{"compound": "ordered InP0.6Sb0.4 (100)", "space_group": "C2", "system": "4.8-Å-thick slab", "method": "PBEsol", "work function Φ [eV]": 4.12}
{"compound": "MoRh3Zn2", "space_group": "P4/mmm", "system": "(110) surface, 8.0 Å film", "method": "BEEF-vdW", "work function Φ [eV]": 4.92}